First-principles data

GdCBr [C2/m, No. 12]
functional: r2SCAN+rVV10
largest local spin moment inside an integration sphere: 6.90 Bohr magnetons

Ba2FeInO5 [Imma]
functional: r2SCAN+U
largest local spin moment inside an integration sphere: 3.65 Bohr magnetons
energy by which the best altermagnetic configuration is favored over the best non-altermagnetic one: -0.5 meV per magnetic atom

Ca2Cr2N3 (calcium chromium nitride) [C2/m, No. 12]
functional: r²SCAN
largest local spin moment inside an integration sphere: 1.87 Bohr magnetons

Fe2IrPt intermetallic [Cmmm, No. 65]
functional: r²SCAN
largest local spin moment inside an integration sphere: 3.30 Bohr magnetons
energy by which the best altermagnetic configuration is favored over the best non-altermagnetic one: -264 meV per magnetic atom
observed: FePt0.5Ir0.5 (alloy): ordered moment = 3 μB (powder, for Fe, neutron diffraction)

Zr3Mn2Ni intermetallic [P4/mmm, No. 123]
functional: r²SCAN
largest local spin moment inside an integration sphere: 3.62 Bohr magnetons

Cr5SiB2 [I4/mcm, No. 140]
functional: r²SCAN
largest local spin moment inside an integration sphere: 1.62 Bohr magnetons
energy by which the best altermagnetic configuration is favored over the best non-altermagnetic one: -19 meV per magnetic atom

YCo3Ga2 intermetallic [Cmmm, No. 65]
functional: r²SCAN
largest local spin moment inside an integration sphere: 1.53 Bohr magnetons

Cu2TiF8 [C2/m]
functional: r2SCAN+U+rVV10
largest local spin moment inside an integration sphere: 0.79 Bohr magnetons

FeRh3 intermetallic [Cmmm, No. 65]
functional: r²SCAN
largest local spin moment inside an integration sphere: 3.35 Bohr magnetons

FeZn4 [I4/m]
functional: r²SCAN
largest local spin moment inside an integration sphere: 2.57 Bohr magnetons

ZrTi2Fe4As4 [Pm]
functional: r²SCAN
largest local spin moment inside an integration sphere: 2.62 Bohr magnetons

U3Au3Sn4 intermetallic [I-43d, No. 220]
functional: r²SCAN
largest local spin moment inside an integration sphere: 2.52 Bohr magnetons
average spin splitting in the highest 1 eV of occupied states: 0.021 eV
mean spin splitting ⟨ΔEs⟩ of the empty bands (lowest 1 eV): 0.033 eV
energy by which the best altermagnetic configuration is favored over the best non-altermagnetic one: 6.8 meV per magnetic atom

Gd2O2(CO3) [Cmcm, No. 63]
functional: r²SCAN
largest local spin moment inside an integration sphere: 6.87 Bohr magnetons
energy by which the best altermagnetic configuration is favored over the best non-altermagnetic one: -2.8 meV per magnetic atom

Mo2CrSi (molybdenum chromium silicide) [Ama2, No. 40]
functional: r²SCAN
largest local spin moment inside an integration sphere: 1.32 Bohr magnetons
average spin splitting in the highest 1 eV of occupied states: 0.128 eV
mean spin splitting ⟨ΔEs⟩ of the empty bands (lowest 1 eV): 0.14 eV
maximal spin polarization P of the charge current: 22 %

NiPd6Ga2 intermetallic [Fmmm, No. 69]
functional: r²SCAN
largest local spin moment inside an integration sphere: 0.89 Bohr magnetons

C5H5ClCuN2O3 [C2/c, No. 15]
functional: r2SCAN+rVV10
largest local spin moment inside an integration sphere: 0.64 Bohr magnetons
energy by which the best altermagnetic configuration is favored over the best non-altermagnetic one: -0.4 meV per magnetic atom

GdRhSi [Pnma]
functional: r²SCAN
largest local spin moment inside an integration sphere: 7.10 Bohr magnetons
energy by which the best altermagnetic configuration is favored over the best non-altermagnetic one: -7.5 meV per magnetic atom

Ag2Cr3NbS8 (silver chromium niobium sulfide) [P2221, No. 17]
functional: r²SCAN
largest local spin moment inside an integration sphere: 2.79 Bohr magnetons
energy by which the best altermagnetic configuration is favored over the best non-altermagnetic one: -17 meV per magnetic atom

NiPd(BO3)2 [R-3, No. 148]
functional: r2SCAN+U
largest local spin moment inside an integration sphere: 1.71 Bohr magnetons

Ni2Ge(BO3)2 [R-3]
functional: r2SCAN+U+rVV10
largest local spin moment inside an integration sphere: 1.69 Bohr magnetons

MnOs2O8 (manganese osmium oxide) [P-1, No. 2]
functional: r2SCAN+rVV10
largest local spin moment inside an integration sphere: 3.55 Bohr magnetons

MnRh4 [I4/m]
functional: r²SCAN
largest local spin moment inside an integration sphere: 3.74 Bohr magnetons

Sr3Fe2CmO8 [Amm2, No. 38]
functional: r2SCAN+U
largest local spin moment inside an integration sphere: 6.31 Bohr magnetons

Ti4NbNi intermetallic [P4/mmm, No. 123]
functional: r²SCAN
largest local spin moment inside an integration sphere: 0.24 Bohr magnetons